r²SCAN+rVV10 with HSE06 band edges + a hydrogenic model with r²SCAN's band mass run on alpha-As₂Te₃, Agᵢ defect (remark: a lower state may be missing; spin-orbit coupling matters here, and is left out; less sure for a partly filled d or f shell; this method missed its lab check) finished: transition level ε(+1/0) measured from the VBM = 0.76 eV, transition level ε(+1/0) measured down from the CBM = 0.00 eV
DFT (r2SCAN) run on wurtzite GaN [P63mc], Mn on Ga's site next to Sn on Ga's site, net spin 3 μB at charge +2 and 4 μB at charge +1 (remark: the pair isn't bound at some charges; this method missed its lab check) finished: transition level ε(+2/+1) measured from the VBM = 0.37 eV, transition level ε(+2/+1) measured down from the CBM = 1.99 eV
HSE06 on r²SCAN geometries run on one Mn interstitial in FSG (SiOF) with 7% F, averaged over the lowest-energy site in each cell (remark: not checked against measurements; the glass is a bond-switching model) finished: transition level ε(+2/+1) measured from the VBM = 4.03 eV, transition level ε(+1/0) measured from the VBM = 4.26 eV
hybrid DFT (HSE06) run on c-BAs, Ag_B defect (remark: less sure for a partly filled d or f shell) finished: transition level ε(+1/0) measured from the VBM = 0.35 eV, transition level ε(+1/0) measured down from the CBM = 1.48 eV, transition level ε(0/−1) measured from the VBM = 0.83 eV, transition level ε(0/−1) measured down from the CBM = 1.00 eV, transition level ε(−1/−2) measured from the VBM = 1.43 eV, transition level ε(−1/−2) measured down from the CBM = 0.39 eV
hybrid DFT (HSE06) run on 4H-SiC, S_C-N_C complex, ground-state structure at each charge state q (remark: not checked against measurements) finished: transition level ε(+1/0) measured from the VBM = 3.02 eV, pressure coefficient of ε(+1/0) − E_V = 5 meV/GPa, pressure coefficient of the depth of the (+1/0) charge transition level below the conduction band edge = -2 meV/GPa
DD-r²SCAN run on HfO₂ [Pca2₁, orthorhombic], Si_Hf defect, overall spin moment 0 μB when the defect charge is 0, 1 μB when it is -1, metastable arrangement when it is 0 finished: transition level ε(0/−1) measured from the VBM = 5.27 eV, transition level ε(0/−1) measured down from the CBM = 1.60 eV
HSE06 + a hydrogenic model with r²SCAN's band mass run on GaAl3P4 [P-43m], Be on Al's site, an ordered alloy (remark: not checked against measurements) finished: transition level ε(0/−1) measured from the VBM = 0.12 eV, transition level ε(0/−1) measured down from the CBM = 2.19 eV
hybrid DFT (HSE06) run on alpha-quartz SiO2 [P3221], Zr on Si's site next to interstitial F, in its lowest form at each charge (remark: not checked against measurements) finished: transition level ε(0/−1) measured from the VBM = 1.80 eV, pressure coefficient of ε(0/-1) − E_V = 141 meV/GPa, pressure coefficient of the depth of the (0/-1) charge transition level below the conduction band edge = -36 meV/GPa
r²SCAN with HSE06 band edges run on Al₈SbAs₇ [F4̄3m, cubic], Ruᵢ defect, chemically ordered alloy (remark: a lower state may be missing; less sure for a partly filled d or f shell) finished: transition level ε(+2/+1) measured from the VBM = 0.44 eV, transition level ε(+2/+1) measured down from the CBM = 1.21 eV, transition level ε(+1/0) measured from the VBM = 0.89 eV, transition level ε(+1/0) measured down from the CBM = 0.76 eV
DD-r²SCAN run on zinc-blende ZnTe, V_Te-V_Te complex, ground-state structure at each charge state q (remark: not checked against measurements) finished: transition level ε(+2/0) measured from the VBM = 1.14 eV, pressure coefficient of ε(+2/0) − E_V = -139 meV/GPa, pressure coefficient of the depth of the (+2/0) charge transition level below the conduction band edge = 244 meV/GPa
DD-RSH-CAM + a hydrogenic model with r²SCAN's band mass run on cubic SrTiO3 [Pm-3m], Br on O's site (remark: this method missed its lab check) finished: transition level ε(+1/0) measured from the VBM = 4.27 eV, transition level ε(+1/0) measured down from the CBM = 0.00 eV
DD-r²SCAN run on α-Al₂O₃, V_O-C_Al complex, total magnetic moment 2 μB for q = -1 and 1 μB for q = -2 (remark: the same atoms are lower as another defect; it has rearranged away from the named sites) finished: transition level ε(−1/−2) measured from the VBM = 5.79 eV, transition level ε(−1/−2) measured down from the CBM = 4.36 eV